{"compound": "RbAu3Si", "space_group": "No. 160", "system": "+0.5% biaxial strain in the (11-20) plane", "method": "HSE06 hybrid DFT", "c [Å]": 8.788, "mass per unit volume [g/cm^3]": 9.817, "average distance from each atom to its closest neighbor [Å]": 2.644, "shortest Si nearest-neighbour distance [Å]": 2.445, "largest Si–ligand distance in the first coordination shell [Å]": 2.639, "ε⊥ (normal to the (11-20) plane) [%]": -0.425}
{"compound": "TaNb3AsBi3", "space_group": "No. 25", "system": "+1.2% uniaxial strain along [010]", "method": "r2SCAN meta-GGA", "lowest zone-center optical phonon frequency (negative if imaginary) [cm⁻¹]": 41.99}
{"compound": "Co2SbAsTe2", "space_group": "No. 4", "method": "DFT (PBEsol)", "compression modulus [GPa]": 119}
{"compound": "KAcPH", "space_group": "No. 129", "method": "DFT (PBEsol)", "elastic Debye temperature θD [K]": 243.3}
{"compound": "MgLa2", "space_group": "No. 139", "method": "PET-OMat-S (machine-learned potential)", "volume [Å^3/atom]": 33.3}
{"compound": "Na2SnF6", "space_group": "No. 162", "method": "HSE06+BSE", "EB of the lowest-lying direct exciton [eV]": 2.869, "first bright exciton energy EX [eV]": 5.344, "index of refraction at 589 nm (excitons included)": 1.471}
{"compound": "Sr4Ti3O10", "space_group": "I4/mmm", "system": "+1% biaxial strain in the (001) plane, other dimensions held", "method": "PET-OMAD-S (machine-learned potential)", "strain energy Es [meV/atom]": 2.757, "avg. in-plane stress (+ = tension) [GPa]": 3.486}
{"compound": "V3Cu2", "space_group": "No. 139", "method": "DFT (PBEsol)", "volume [Å^3/atom]": 12.3}
{"compound": "Sc2Cl2I3Br", "space_group": "No. 1", "method": "PET-OMat-S+D3(BJ) (machine-learned potential)", "volume [Å^3/atom]": 33.5}
{"compound": "SnNbAsO6", "space_group": "P312", "method": "HSE06 hybrid DFT", "electron effective mass m* [m_e]": 0.87}
{"compound": "TaWV2C4", "space_group": "P2/m", "method": "HISS+SOC", "calculated bandgap [eV]": 0.00}
{"compound": "V2GaC", "space_group": "No. 194", "system": "+3.6% uniaxial strain along [11-20], other dimensions held", "method": "DFT-LDA", "DOS within ~0.2 eV of EF [states/eV per atom]": 0.564, "strain energy Es [meV/atom]": 16.10, "uniaxial tensile stress (negative in compression) [GPa]": 12.19}